FeAuZn [P4/nmm], (001) surface, 9.5 Å film by r²SCAN -> surface energy σ 1.02 J/m²
In₃NP₂(100) slab [No. 44], 7.9 Å thin film by PBEsol -> ionisation energy 5.30 eV
NpAl₄(100) slab [No. 74], 6.6 Å thin film by PBEsol (remark: not the ground state) -> electron work function 3.71 eV
TiMnS4 [P2/m] by HSE12s -> calculated band-gap energy 0.00 eV
Pd₈CdAu₇Bi₂ [No. 8] by MACE-MPA-0 (machine-learned potential) -> transverse acoustic velocity v_T in polycrystalline form 1.302 km/s, elastic-constant Debye temperature T_D 168.0 K
LiMnO₄ [No. 63], neutral Mn vacancy, 48-site supercell by r²SCAN (remark: doubtful) -> total spin magnetic moment of the cell 4.935 μB
MgMn₂P₂O₈F₂ [No. 2], Sn-on-P substitution, 1 in every 4 substituted by r²SCAN -> total spin magnetic moment of the cell 1 μB, max. atomic spin moment m_s 3.373 μB
Hf₁₀VSnSb₄ [No. 5], Ta-on-Hf substitution (6-fold site), 1 in every 20 substituted by HSE06 -> energy of substitution 0.36 eV